First-principles data

At the DFT (LDA) level, monoclinic In2Al3GaP4As2 (space group C2, no. 5) (remark: doubtful: it includes the strain energy of another functional's geometry) shows a ΔE_mix vs. Imm2 InAl2P2As and Imm2 InGa2P2As of 3.258 meV per atom.